GGA-PBEsol run on InGaAl2O6 (R3), +1.5% biaxial strain in the (0001) plane finished: volume = 10.0 Å³ per atom
GGA-PBE run on RuSi2 (Fm-3m) finished: volume = 15.6 Å³ per atom
GGA-PBEsol run on TiSiC2 (R3m), +0.75% biaxial strain in the (0001) plane finished: volume = 11.7 Å³ per atom
PBE+D3(BJ)+U run on ordered HgSe0.75S0.25 (P-43m) finished: volume = 28.6 Å³ per atom